With r²SCAN+rVV10, we obtain for Rh on Ge's site in alpha-GeSe (space group Pnma) (remark: this charge state isn't settled) a distance from the Rh atom to its nearest neighbour, Se (charge +1) of 2.52 Å, a displacement of the Rh atom from the lattice site (charge +1) of 1.00 Å, a distance from the Rh atom to its nearest neighbour, Se (charge 0) of 2.51 Å and a displacement of the Rh atom from the lattice site (charge 0) of 0.98 Å.